Computed values

We ran PBEsol on BaSrTi2O6 (I4mm) (-2% uniaxial strain along [100]) and found that its total energy per atom referenced to zero strain is 4.501 meV atom⁻¹ and its applied uniaxial stress (σ > 0 for tension) is -5.700 GPa.

We ran PBEsol on MgHgS2 (R3m) and found that its electron band mass is 0.10 m_e.

We ran BLYP on ordered Ga₀.₅Al₀.₅N (P3m1) and found that its volume is 12 Å3/atom.

We ran MACE-MPA-0 (machine-learned potential) on RuIrO₄ (Cmmm) (under biaxial strain of -2.25% in the (100) plane) and found that its total energy per atom referenced to zero strain is 19.08 meV atom⁻¹ and its average of the two in-plane principal stresses (tension taken as positive) is -12.98 GPa.

When Hf2PtNiSi4 (Pm) is calculated with SevenNet-l3i5 (machine-learned potential), the E_f is -0.6 eV per atom.

We ran PBEsol on MgGa₃ (Pm3̄m) and found that its calculated electronic band gap is 0.0 eV.

We ran PBE on Ag₂MnSnS₄ (I4̄2m) (remark: doubtful) and found that its DOS within ~0.2 eV of EF is 0.074 states/eV per atom and its spin polarization near EF is 19.85 %.

When Rb₂NiGe₂O₆ (C222₁) is calculated with PBE+U, the unit cell dimension a is 6.668 angstrom, the b is 10.22 angstrom and the lattice parameter c is 11.01 angstrom.